trigonal Ga$_2$AlP$_3$ in P3m1, no. 156
functional: DFT-LDA
static dielectric constant: 12

tetragonal TlAlF$_4$ in P4/mmm, no. 123, [001] axis strained uniaxially by +3%
functional: RPBE
theoretical band gap: 4.2 eV

orthorhombic Re$_3$B in Cmcm, no. 63, pressure: 15 GPa
functional: DFT (PBEsol)
density of states within about 0.2 eV of the Fermi level: 0.526 states/eV per atom

rhombohedral TaNb$_6$N$_7$ in R-3, no. 148
functional: DFT (PBEsol)
volume: 11 Å³ per atom

xenotime-type ScPO$_4$, +1.5% axial strain along [110] at fixed cross-section
functional: DFT (PBE)
remark: doubtful
hole mass (harmonic mean over directions): 2.596 m_e

triclinic BaErMn$_4$O$_7$ in P1, no. 1
functional: PBE+U
remark: 4f levels left out
theoretical gap between filled and empty bands at the mesh's k-points, which can be wider than the band gap (0 if under 0.1 eV): 0.14 eV

orthorhombic Li$_4$Cr$_3$Ni$_3$O$_{12}$ in F222, no. 22
functional: PBE+U
magnetic moment: 0.5 μB per atom

Ge3Si3N8 in Imm2, +2.25% uniaxial strain along [100]
functional: PBE0@PBE
theoretical band gap: 3.9 eV

orthorhombic ordered Si$_{0.125}$Ge$_{0.875}$ in Pmm2, no. 25, +2% equibiaxial strain in (100)
functional: DFT (PBE)
energy relative to the unstrained cell: 7.444 meV/atom
mean in-plane stress, positive in tension: 2.535 GPa

cubic WS$_3$ in Pm-3m, no. 221, -1.2% equibiaxial strain in (111)
functional: optB88-vdW
remark: doubtful
lowest optical phonon at the zone centre (negative if imaginary): -36.74 cm⁻¹

B1 InN
functional: DFT (PBE)
shear modulus (Hill average): 95.32 GPa
Young's modulus (Hill average): 238.6 GPa
elastic constant C11: 251.6 GPa
elastic constant C12: 114.1 GPa
elastic constant C44: 118.7 GPa

monoclinic MoSeS in C2/m, no. 12, +2% equibiaxial strain in (100)
functional: PBE+D3(BJ)
volume: 19 Å³ per atom